Calculated properties

Compound & Space group & Theory & Result \\
\hline
antiferroelectric sodium cyanide & - & hybrid DFT (HSE06) & calculated VBM–CBM gap 6.8 eV \\
CrF4 & I41md & DFT (r2SCAN) & total magnetic moment per atom 0.0 μB per atom \\